scandium tin telluride (Sc$_2$SnTe$_5$) [C2/m, No. 12]; r2SCAN+rVV10; volume: 30.7 A^3/atom